[r2SCAN] CrCmO₄Cl (No. 12): distance to the convex hull = 0.0 meV atom⁻¹, atomization energy per atom = 5.31 eV/atom, theoretical density = 5.56 g/cm^3, total magnetic moment = 0.00 μB per formula unit, SOC-corrected formation energy = -2.453 eV/atom